the reaction Ru(dmbd)(CO)3* → Ru(CO)3* + dmbd* on Ru(0001) precovered with 1.3 dmbd per nm² (1.59 nm² cell, dmbd: 2,3-dimethylbutadiene) was studied in r2SCAN+rVV10//rev-vdW-DF2 (remark: the same calculation in rev-vdW-DF2 missed its lab check on clean surfaces' barriers; a lower path may have been missed; only an estimate, as no saddle converged), where its ETS − E(gas-phase reactant) equals -2.87 eV. the reaction HCOOH* → HCO* + OH* on Mo(110) precovered with 7.1 F per nm² (1.12 nm² cell) was studied in rev-vdW-DF2 (remark: this method missed its lab check on clean surfaces' barriers; the barrier may be too high, as the path starts above the reactants' lowest state; the layer rearranges into a higher form than its reference, and a lower one may exist; any barrier to entering the layer is left out), where its ETS − E(gas-phase reactant) equals -0.88 eV.